Simulation summary

Crystal & System & Method & Remark & log₁₀ of the uptake-rate ratio of oxidized Mo to SiO2 at 150 °C & log₁₀ of the uptake-rate ratio of oxidized Mo to SiO2 at 250 °C & log₁₀ of the uptake-rate ratio of oxidized Mo to SiO2 at 350 °C \\
\hline
a-MoO3 (4.1 OH/nm², model of Mo native oxide) vs. a-SiO2 (4.1 OH/nm²) & initial uptake of HfCl4 after the inhibitor butanethiol (100 Pa; a layer with a one-molecule gap in each cell wherever it stays), 10 Pa precursor partial pressure & transition-state theory on optB88-vdW//r2SCAN+rVV10 (no better than guessing on published processes) & r2SCAN+rVV10 missed its lab check on sticking probabilities; first steps on ideal surfaces, not a film's selectivity; one patch of a glass that a learned potential made; the slab has a lower form; this approach missed its lab check on selectivity & 0.0 & 0.0 & 0.0 \\